DFT results

GGA-PBE gives TiSiN2O in P21 an E_f of -1.71 eV per atom.
RPBE predicts that TiSn₂SiO₈ in Immm (remark: doubtful: it includes the strain energy of another functional's geometry) has an E_f of -1.92 eV per atom.
GGA-PBEsol predicts that SnPbS₂ in R3̄m (remark: doubtful: it includes the strain energy of another functional's geometry) has an E_f of -0.49 eV per atom.
r²SCAN gives Na₂CO₃ in C2/m an E_f of -1.89 eV per atom. In experiments on it, the formation enthalpy is -1130.7 kJ/mol (298.15 K).
PET-OMat-S+D3(BJ) (machine-learned potential) predicts that CsGaTeS in Cc has an E_f of -0.92 eV per atom.
r²SCAN gives Ag2Ti3TeP6O24 in R3 an E_f of -2.35 eV per atom.
GGA-PBEsol gives AgW₄ in I4/mmm an E_f of 0.45 eV per atom.
GGA-PBEsol gives an atomically thin sheet of Ti₃GeS₄Se₄ an E_f of -0.95 eV per atom.
LDA gives ordered Ga₀.₅Al₀.₅P in P3m1 an E_f of -0.50 eV per atom.
LDA gives WNbTaC₃ in I4mm an E_f of -0.40 eV per atom.
r²SCAN predicts that Na3LiH4 in Pm-3m has an E_f of -0.29 eV per atom.
SevenNet-l3i5+D3(BJ) (machine-learned potential) predicts that a sheet of GaS in P63mc (1 layer) has an E_f of -0.68 eV per atom.